Computed values

radium arsenide (RaAs3) (space group C2/m) was studied in rMS-RPBEl, where its density of states N(E) averaged over approximately EF ± 0.4 eV equals 0.102 states/eV per atom.
Within r2SCAN+SOC, the (110) surface of Pd2AgSb (space group Fm-3m) (9.1 Å film) is found to have a surface formation energy of 0.8 J/m^2.